formula & symmetry & theory & volume per atom [A^3/atom] \\
\hline
tetragonal AlCoMn & P4/nmm, No. 129 & GGA-PBEsol & 11.2 \\